{"formula": "Sc4CP", "sg": "C2/c", "xc": "r²SCAN", "DOS(EF) [per eV per atom]": 0.56}
{"formula": "La2Pt3InAl4", "sg": "P-4m2", "xc": "r²SCAN", "DOS(EF) [per eV per atom]": 0.57}
{"formula": "ScWB3", "sg": "Cmcm", "xc": "r²SCAN", "DOS(EF) [per eV per atom]": 0.16}
{"formula": "Rh8GeSb2", "sg": "Immm", "xc": "r²SCAN", "DOS(EF) [per eV per atom]": 0.35}
{"formula": "ZrNi2Ge2", "sg": "P4/nmm", "xc": "r²SCAN", "DOS(EF) [per eV per atom]": 0.40}
{"formula": "LaPd2SnBi", "sg": "P4/nmm", "xc": "r²SCAN", "DOS(EF) [per eV per atom]": 0.39}
{"formula": "Ta3CoAl2N", "sg": "Fd-3m", "xc": "r²SCAN", "DOS(EF) [per eV per atom]": 0.47}
{"formula": "Zr5RuCu4", "sg": "P4/mmm", "xc": "r²SCAN", "DOS(EF) [per eV per atom]": 0.58}
{"formula": "BaIr", "sg": "P63/mmc", "xc": "r²SCAN", "DOS(EF) [per eV per atom]": 0.42}
{"formula": "Y2Fe2Rh2IrB4", "sg": "Fmmm", "xc": "r²SCAN", "DOS(EF) [per eV per atom]": 0.36}
{"formula": "Sc4Ag3Ga", "sg": "P4/mmm", "xc": "r²SCAN", "DOS(EF) [per eV per atom]": 0.69}
{"formula": "NbFe2Pt3", "sg": "P4/mmm", "xc": "r²SCAN", "DOS(EF) [per eV per atom]": 0.46}
{"formula": "Sr2Ir3PtSb4", "sg": "P-4m2", "xc": "r²SCAN", "DOS(EF) [per eV per atom]": 0.46}
{"formula": "Hf2TiNiIr2Al3", "sg": "Amm2", "xc": "r²SCAN", "DOS(EF) [per eV per atom]": 0.20}
{"formula": "TaRhB2", "sg": "Pnma", "xc": "r²SCAN", "DOS(EF) [per eV per atom]": 0.46}
{"formula": "LaIrCu4", "sg": "Cmmm", "xc": "r²SCAN", "DOS(EF) [per eV per atom]": 0.30}
{"formula": "PtAuGa4", "sg": "P4/mmm", "xc": "r²SCAN", "DOS(EF) [per eV per atom]": 0.35}
{"formula": "Ca2Ni2Al3", "sg": "C2/m", "xc": "r²SCAN", "DOS(EF) [per eV per atom]": 0.39}
{"formula": "RhGa", "sg": "P213", "xc": "r²SCAN", "DOS(EF) [per eV per atom]": 0.21}
{"formula": "Nb2CoSi2", "sg": "C2/m", "xc": "r²SCAN", "DOS(EF) [per eV per atom]": 0.30}
{"formula": "Y2TiCo2", "sg": "Immm", "xc": "r²SCAN", "DOS(EF) [per eV per atom]": 0.69}
{"formula": "Y2Rh3IrGa4", "sg": "P-4m2", "xc": "r²SCAN", "DOS(EF) [per eV per atom]": 0.43}
{"formula": "La4GeSeS2", "sg": "P2/m", "xc": "r2SCAN+rVV10", "DOS(EF) [per eV per atom]": 0.37}
{"formula": "La2Rh5GaB2", "sg": "P4/mbm", "xc": "r²SCAN", "DOS(EF) [per eV per atom]": 0.35}
{"formula": "SrAu3Be", "sg": "P4/nmm", "xc": "r²SCAN", "DOS(EF) [per eV per atom]": 0.31}
{"formula": "Y3Ni7Cu2", "sg": "R-3m", "xc": "r²SCAN", "DOS(EF) [per eV per atom]": 0.66}
{"formula": "La3CoSn3", "sg": "C2/m", "xc": "r²SCAN", "DOS(EF) [per eV per atom]": 0.36}
{"formula": "Tb3Ru4Si12", "sg": "Cmce", "xc": "r²SCAN", "DOS(EF) [per eV per atom]": 0.21}
{"formula": "ordered BaPd3Ga0.5Al0.5", "sg": "R-3m", "xc": "r²SCAN", "DOS(EF) [per eV per atom]": 0.090}
{"formula": "TiSnBi", "sg": "Fddd", "xc": "r²SCAN", "DOS(EF) [per eV per atom]": 0.46}
{"formula": "Sc5Al2Bi2", "sg": "Cmce", "xc": "r²SCAN", "DOS(EF) [per eV per atom]": 0.57}
{"formula": "Sc3AlO", "sg": "Cmcm", "xc": "r²SCAN", "DOS(EF) [per eV per atom]": 0.63}